Computed values

crystal; space group; case; theory; remark; result
Bi3 Te4; -; 2D sheet; r2SCAN+D4; doubtful; density of states within about 0.4 eV of the Fermi level 0.420 states/eV per atom
Pt5 Pu1; F-43m; -; BEEF-vdW; not the ground state; "density of states within about 0.4 eV of the Fermi level 1.594 states/eV per atom; spin polarisation near the Fermi level 56.64 %; largest spin moment on one atom 4.708 μB"
In6 Mg1 Zr5; P-1; scandium-for-zirconium substitution (Sc_{Zr}) (next to 8 In, 1 Mg and 3 Zr), 1 in 10; PBEsol; -; density of states within about 0.4 eV of the Fermi level 0.614 states/eV per atom
Hf1 Mn8 Ni7; Cmmm; middle pair; r2SCAN; doubtful: the cells may differ in a second way, such as a distortion that only some of them made, so their differences needn't come from the stated change; "density of states within about 0.4 eV of the Fermi level 0.498 states/eV per atom; spin polarisation near the Fermi level -35.10 %; interaction energy of the pair (negative for attraction) -0.389 eV"
Au1 La2 Mg4 Pd1; Amm2; -; PBEsol; -; density of states within about 0.4 eV of the Fermi level 0.616 states/eV per atom
Pt5 S4 Se3 Te3; P1; arsenic-for-sulfur substitution (As_{S}) (site 4 of 4), 1 in 8; HSE06+D3(BJ); -; density of states within about 0.4 eV of the Fermi level 0.137 states/eV per atom
Cu1 La3 Pd8; Cm; neutral lanthanum vacancy defect (Vac_{La}) (next to 4 La and 12 Pd), 36-atom cell; PBEsol; -; density of states within about 0.4 eV of the Fermi level 0.513 states/eV per atom
Nb4AlC3 MAX phase; -; -; vdW-DF2; -; density of states within about 0.4 eV of the Fermi level 0.332 states/eV per atom
Co5Pt3Pd2; P4/mmm; Au substituting for Co (next to 4 Co, 4 Pd and 4 Pt), 20% Au; HSEsol; -; "density of states within about 0.4 eV of the Fermi level 0.394 states/eV per atom; spin polarisation near the Fermi level -43.06 %; net spin moment of the cell 10.38 μB; largest spin moment on one atom 2.442 μB"
Ca1 Mg14 Zr1; P4/mmm; neutral oxygen at an interstitial site (O_{i}), 32-atom cell; HSE06; -; density of states within about 0.4 eV of the Fermi level 0.465 states/eV per atom
Mn1 Te6 Ti2; -; 2D sheet; r2SCAN+rVV10; -; "density of states within about 0.4 eV of the Fermi level 0.390 states/eV per atom; spin polarisation near the Fermi level 42.82 %; largest spin moment on one atom 3.611 μB"
Nb14 Pt1 Ru1; Cmmm; neutral hydrogen at an interstitial site (H_{i}), 32-atom cell; r2SCAN; -; density of states within about 0.4 eV of the Fermi level 0.850 states/eV per atom
Hf4 S8 Te2 Zr1; P3m1; neutral sulfur vacancy defect (Vac_{S}) (site 4 of 8), 45-atom cell; rVV10; -; density of states within about 0.4 eV of the Fermi level 0.354 states/eV per atom
Ca2 Cu1 P3 Pt7; I-4m2; neutral phosphorus vacancy defect (Vac_{P}) (5-fold site), 26-atom cell; r2SCAN+SOC; doubtful: the cell's symmetry or starting geometry may have kept it from a lower structure; density of states within about 0.4 eV of the Fermi level 0.508 states/eV per atom
Ag2Cu3Al8; Cmmm; -; vdW-DF-C09; -; density of states within about 0.4 eV of the Fermi level 0.266 states/eV per atom
ZrTa3C4; C2/m; -; AM05; -; density of states within about 0.4 eV of the Fermi level 0.299 states/eV per atom